Computed values

- ZrO2 (polar orthorhombic Pca2₁) doped with Ba on 3.12% of the cation sublattice and charge-balanced by vacancies on 1.56% of O sites, (001)-oriented film, ε = -2% (biaxial), one Zr31BaO63 special quasirandom structure, monodomain, x1 along the long cell axis, x3 along P referenced to fluorite: r2SCAN+rVV10 (remark: not checked against measurements) C44 89 GPa, C55 94 GPa, C66 131 GPa
- polar orthorhombic (Pca21) Hf0.5Zr0.5O2 with Sr on 3.12% of the cation sites and compensating vacancies on 1.56% of the O sites, (001) film at +3% biaxial strain, one quasi-random Zr16Hf15SrO63 cell, single domain, axis 1 the long one and 3 along the polarization as counted from fluorite: r2SCAN+rVV10 (remark: not checked against measurements) C44 77 GPa, C55 43 GPa, C66 82 GPa
- ZrO2, polar orthorhombic Pca21 structure, O sublattice 3.12% vacant with no charge compensation, single-domain (001)-oriented film, 0% biaxial strain, Zr32O62 supercell, axis 1 along the long axis, axis 3 along the polarization referenced to fluorite: DFT-r2SCAN (remark: not checked against measurements) C44 85 GPa, C55 84 GPa, C66 122 GPa
- polar orthorhombic (Pca21) Hf0.5Zr0.5O2 with La on 6.25% of the cation sites and compensating vacancies on 1.56% of the O sites, (001) film at -1% biaxial strain, one quasi-random Hf15Zr15La2O63 cell, single domain, axis 1 the long one and 3 along the polarization as counted from fluorite: DFT-PBEsol (remark: not checked against measurements) C44 82 GPa, C55 81 GPa, C66 116 GPa
- Pca2₁ HfO2 with 6.25% Si on the cation sites, (001)-oriented film, ε = 0% (biaxial), one Hf30Si2O64 special quasirandom structure, monodomain, x1 along the long cell axis, x3 along P referenced to fluorite: r2SCAN+rVV10 (remark: not checked against measurements) C44 88 GPa, C55 51 GPa, C66 106 GPa
- Hf0.5Zr0.5O2 (polar orthorhombic Pca2₁) doped with Lu on 12.5% of the cation sublattice and charge-balanced by vacancies on 3.12% of O sites, σ = 0, Hf14Zr14Lu4O62 SQS (one configuration), monodomain, direction 1 = longest axis, direction 3 = +P defined from the fluorite structure: DFT-HSE06 (remark: not checked against measurements) C44 75 GPa, C55 58 GPa, C66 97 GPa
- cation–anion codoped Pca2₁ ZrO2 (Nb on 6.25% of cation sites, N on 3.12% of anion sites), σ = 0, Zr30Nb2O62N2 SQS (one configuration), monodomain, direction 1 = longest axis, direction 3 = +P defined from the fluorite structure: DFT (LDA) (remark: not checked against measurements) C44 86 GPa, C55 92 GPa, C66 128 GPa
- Hf0.5Zr0.5O2 (polar orthorhombic Pca2₁) doped with Y on 6.25% of the cation sublattice and charge-balanced by vacancies on 1.56% of O sites, (111)-oriented film, ε = +2% (biaxial), one Hf15Zr15Y2O63 special quasirandom structure, monodomain, x1 along the long cell axis, x3 along P referenced to fluorite: r2SCAN+rVV10 (remark: not checked against measurements) C44 79 GPa, C55 59 GPa, C66 99 GPa
- Hf0.5Zr0.5O2 (polar orthorhombic Pca2₁) doped with Bi on 12.5% of the cation sublattice and charge-balanced by vacancies on 3.12% of O sites, σ = 0, Hf14Zr14Bi4O62 SQS (one configuration), monodomain, direction 1 = longest axis, direction 3 = +P defined from the fluorite structure: r2SCAN+rVV10 (remark: not checked against measurements) C44 80 GPa, C55 48 GPa, C66 99 GPa
- HfO2 (polar orthorhombic Pca2₁) doped with Sr on 3.12% of the cation sublattice and charge-balanced by vacancies on 1.56% of O sites, σ = 0, Hf31SrO63 SQS (one configuration), monodomain, direction 1 = longest axis, direction 3 = +P defined from the fluorite structure: DFT-HSE06 (remark: not checked against measurements) C44 94 GPa, C55 83 GPa, C66 122 GPa
- Hf0.5Zr0.5O2, polar orthorhombic Pca21 structure, O sublattice 1.56% vacant with no charge compensation, (001)-oriented film, ε = 0% (biaxial), one Hf16Zr16O63 special quasirandom structure, monodomain, x1 along the long cell axis, x3 along P referenced to fluorite: DFT-r2SCAN (remark: not checked against measurements) C44 91 GPa, C55 89 GPa, C66 129 GPa
- Hf0.5Zr0.5O2 (polar orthorhombic Pca2₁) doped with Al on 6.25% of the cation sublattice and charge-balanced by vacancies on 1.56% of O sites, (001)-oriented film, ε = -3% (biaxial), one Hf15Zr15Al2O63 special quasirandom structure, monodomain, x1 along the long cell axis, x3 along P referenced to fluorite: DFT (LDA) (remark: not checked against measurements) C44 78 GPa, C55 86 GPa, C66 135 GPa